compound & system & theory & result \\
\hline
Ti$_{3}$RuZn$_{2}$ & thin (101)-oriented layer, about 9 Å thick ({310} on the underlying cubic axes), with Nb for the outermost Ti & WC & density of states within about 0.2 eV of the Fermi energy 0.763 states/eV per atom; spin polarization ratio near the Fermi energy -4.84 %; maximum site-projected spin moment 0.812 μ_B \\
Nb$_{3}$Ru & thin (010)-oriented layer, about 9 Å thick ({110} on the underlying cubic axes), with V for the outermost Nb & hybrid DFT (HSE06) & computed band gap 0.00 eV \\